Computed values

1. hexagonal SnGaSr (space group P6_3/mmc): r²SCAN energy of formation -0.64 eV/atom
2. Sn3CdO4 (space group Cm): MACE-MPA-0 (machine-learned potential) (remark: doubtful: it includes the strain energy of another functional's geometry) energy of formation -1.23 eV/atom
3. Ni6SbTe2 (space group I4mm): r²SCAN energy of formation -0.15 eV/atom
4. GaAlO3 (space group R3m): GGA-PBE energy of formation -2.39 eV/atom